First-principles data

* N dangling bond (backed by three Ga) near the interface of Si3N4 on the polar faces of Al0.25Ga0.75N, 0.9 Å into the Al0.25Ga0.75N from interface 2, the N face, (000-1), of Al0.25Ga0.75N against Si3N4, total charge 0, reaction: N-H + H′2 → N-H′ + HH′: HSE06 (remark: one path at one site in one model; an end point may not be fully relaxed; more than one step, with one saddle converged; not checked against measurements) energy of the transition state with respect to a lone neutral passivated site and a free H2 molecule 1.72 eV
* Si DB with Si_2O backbonding near the interface of HfO2/SiO2/Si(001), 0.5 Å into the Si from interface 4, the lower (001) face of Si against SiO2, total charge 0, reaction: Si-H + H′2 → Si-H′ + HH′: r2SCAN (remark: one path at one site in one model; the same calculation in HSE06 missed its lab check) energy of the transition state with respect to a lone neutral passivated site and a free H2 molecule 2.12 eV, product-state energy referenced to the isolated neutral passivated defect and gaseous H2 -0.17 eV
* N dangling bond (backed by three Ga) near the interface of SiO2 on the polar faces of GaN, 1.0 Å into the GaN from interface 2, the N face, (000-1), of GaN against SiO2, total charge 0, reaction: among the atoms of N-H + H′2, a step that breaks H-H and forms N-H and Si-H: HSE06 (remark: one path at one site in one model; a more direct path may be much lower; not checked against measurements) energy of the transition state with respect to a lone neutral passivated site and a free H2 molecule 2.27 eV